Simulation summary

compound	symmetry	functional	result
Pd5Sc2Si3	Cmc2_1, No. 36	r2SCAN meta-GGA	mean net atomic charge of Sc from Bader analysis 1.64 e; mean net atomic charge of Pd from Bader analysis -0.83 e; mean net atomic charge of Si from Bader analysis 0.28 e
MoGd2LiO6	C2/m, No. 12	r2SCAN+U	atomic volume 11.9 Å³/atom